1. Mo_5 adsorbed on F-for-N substituted TiN(111) (the next N layer fully replaced by F), lowest form found, unreacted with the surface: r2SCAN+rVV10 (remark: this method missed its lab check; rests on an intact structure that is metastable against reacting with the surface; an idealized termination) energy per atom to break the cluster up completely into isolated adatoms on the surface 2.36 eV, formation energy per atom relative to the bulk metal 3.42 eV, Eb = (E_slab + n E_atom − E_cluster/slab)/n 2.56 eV, energy to split into supported clusters of 3 and 2 atoms 4.39 eV
2. adsorbed Co 6-mer on O-modified Ru(0001) (2×2 adlayer, θ = 1/4, hcp threefold sites), lowest form found, unreacted with the surface: r2SCAN+rVV10 (remark: this method missed its lab check; a much lower form may have been missed; a larger cell may hold a lower, longer shape; rests on an intact structure that is metastable against reacting with the surface; the slab's magnetism may be an artefact) energy per atom to break the cluster up completely into isolated adatoms on the surface 0.58 eV, detachment energy of one atom to an isolated adatom 0.60 eV, Eb = (E_slab + n E_atom − E_cluster/slab)/n 4.00 eV, energy to split into supported clusters of 4 and 2 atoms 0.51 eV, energy to split into supported clusters of 3 and 3 atoms -0.07 eV
3. W_3 cluster on α-cristobalite SiO2(101) (4.9 NH2/nm²), lowest form found, unreacted with the surface: PBEsol (remark: the same calculation in r2SCAN+rVV10 missed its lab check; may include a change of the surface itself; rests on an intact structure that is metastable against reacting with the surface; the surface is metastable, as it has a lower form) energy per atom to break the cluster up completely into isolated adatoms on the surface 3.28 eV, detachment energy of one atom to an isolated adatom 4.90 eV
4. Rh_6/α-Al2O3(0001) (fluorinated surface, 15.3 bridging F nm⁻²), lowest form found, unreacted with the surface: rev-vdW-DF2 (remark: the same calculation in r2SCAN+rVV10 missed its lab check; the program warned about an electronic state; its magnetic state differs between methods) energy per atom to break the cluster up completely into isolated adatoms on the surface 3.18 eV, detachment energy of one atom to an isolated adatom 4.00 eV, formation energy per atom relative to the bulk metal 2.80 eV, Eb = (E_slab + n E_atom − E_cluster/slab)/n 3.31 eV, energy to split into supported clusters of 4 and 2 atoms 4.87 eV, energy to split into supported clusters of 3 and 3 atoms 5.27 eV
5. a 2-atom Sb cluster on monolayer WSe2, lowest form found, unreacted with the surface: PBEsol (remark: the same calculation in r2SCAN+rVV10 missed its lab check) energy per atom to break the cluster up completely into isolated adatoms on the surface 1.60 eV, detachment energy of one atom to an isolated adatom 3.20 eV, Eb = (E_slab + n E_atom − E_cluster/slab)/n 1.84 eV
6. Cu_3/CH3–Si(111) (one CH3 on each top-layer Si atom), lowest form found, unreacted with the surface: rev-vdW-DF2 (remark: the same calculation in r2SCAN+rVV10 missed its lab check; an atom lies within the surface; may include a change of the surface itself; includes the cost of raising sunken adatoms to the surface) energy per atom to break the cluster up completely into isolated adatoms on the surface -0.29 eV, detachment energy of one atom to an isolated adatom -0.15 eV
7. Sn_4 cluster adsorbed on Cu(100), lowest form found, unreacted with the surface: r2SCAN+rVV10 (remark: this method missed its lab check) energy per atom to break the cluster up completely into isolated adatoms on the surface 0.16 eV, detachment energy of one atom to an isolated adatom 0.27 eV, Eb = (E_slab + n E_atom − E_cluster/slab)/n 4.18 eV, energy to split into supported clusters of 2 and 2 atoms 0.37 eV
8. a 6-atom Pt cluster on a free monolayer of MoS2, with one top S in 16 missing, lowest form found, unreacted with the surface: PBEsol (remark: the same calculation in r2SCAN+rVV10 missed its lab check; each separated part has a vacancy of its own) energy per atom to break the cluster up completely into isolated adatoms on the surface -1.10 eV, detachment energy of one atom to an isolated adatom -0.97 eV, energy to split into supported clusters of 4 and 2 atoms -0.16 eV, energy to split into supported clusters of 3 and 3 atoms -0.43 eV
9. cluster of 5 Co atoms on the clean Ta termination of θ-TaN(0001), lowest form found, unreacted with the surface: RPBE (remark: the same calculation in r2SCAN+rVV10 missed its lab check) energy per atom to break the cluster up completely into isolated adatoms on the surface -0.04 eV, detachment energy of one atom to an isolated adatom 0.05 eV, formation energy per atom relative to the bulk metal -0.04 eV, Eb = (E_slab + n E_atom − E_cluster/slab)/n 4.39 eV, energy to split into supported clusters of 3 and 2 atoms 0.02 eV
10. Co_n cluster (n = 2) adsorbed on a 1T-phase PtSe2 monolayer, lowest form found, unreacted with the surface: HSE06+D3(BJ)//r2SCAN+rVV10 (remark: the same calculation in r2SCAN+rVV10 missed its lab check; rests on an intact structure that is metastable against reacting with the surface; the program warned about an electronic state) energy per atom to break the cluster up completely into isolated adatoms on the surface 0.12 eV, detachment energy of one atom to an isolated adatom 0.24 eV
11. a 5-atom Ru cluster on Mo(110), lowest form found, unreacted with the surface: r2SCAN+rVV10 (remark: this method missed its lab check) energy per atom to break the cluster up completely into isolated adatoms on the surface 0.09 eV, detachment energy of one atom to an isolated adatom 0.11 eV, formation energy per atom relative to the bulk metal 0.37 eV, Eb = (E_slab + n E_atom − E_cluster/slab)/n 6.30 eV, energy to split into supported clusters of 3 and 2 atoms 0.32 eV
12. a 4-atom Ag cluster on bare GaAs(110), lowest form found, unreacted with the surface: rev-vdW-DF2 (remark: the same calculation in r2SCAN+rVV10 missed its lab check; the flat form isn't level) energy per atom to break the cluster up completely into isolated adatoms on the surface 0.49 eV, formation energy per atom relative to the bulk metal 0.66 eV, Eb = (E_slab + n E_atom − E_cluster/slab)/n 2.10 eV, energy to split into supported clusters of 2 and 2 atoms 0.23 eV
13. 5-atom Al nanocluster on ML h-BN, lowest form found, unreacted with the surface: r2SCAN+rVV10 (remark: this method missed its lab check) energy per atom to break the cluster up completely into isolated adatoms on the surface 1.69 eV, detachment energy of one atom to an isolated adatom 2.58 eV, formation energy per atom relative to the bulk metal 1.76 eV, Eb = (E_slab + n E_atom − E_cluster/slab)/n 1.98 eV, energy to split into supported clusters of 3 and 2 atoms 3.18 eV
14. a 4-atom Cu cluster on Ti(0001), lowest form found, unreacted with the surface: PBEsol (remark: the same calculation in r2SCAN+rVV10 missed its lab check; the program warned about an electronic state; the slab's magnetism may be an artefact) energy per atom to break the cluster up completely into isolated adatoms on the surface 0.20 eV, detachment energy of one atom to an isolated adatom 0.33 eV, formation energy per atom relative to the bulk metal -0.01 eV, Eb = (E_slab + n E_atom − E_cluster/slab)/n 4.09 eV, energy to split into supported clusters of 2 and 2 atoms 0.34 eV
15. W_3 on clean MgO(100), lowest form found, unreacted with the surface: PBEsol (remark: the same calculation in r2SCAN+rVV10 missed its lab check; a lower structure may have been missed; the flat form isn't level) energy per atom to break the cluster up completely into isolated adatoms on the surface 3.03 eV, detachment energy of one atom to an isolated adatom 4.44 eV, formation energy per atom relative to the bulk metal 4.47 eV, Eb = (E_slab + n E_atom − E_cluster/slab)/n 4.68 eV